Simulation summary

[r2SCAN] Ca3TiAl2O9 [P-3m1]: near-Fermi-level density of states (DOS, window half-width ≈ 0.4 eV) = 0.449 states/eV per atom
[r2SCAN+D3(BJ)] Fe8S4TeSe3 [I4mm], uniaxial [100] strain of +1.2%: near-Fermi-level density of states (DOS, window half-width ≈ 0.4 eV) = 0.642 states/eV per atom, energy relative to the unstrained structure = 0.632 meV per atom, uniaxial stress (tension positive) = 1.122 GPa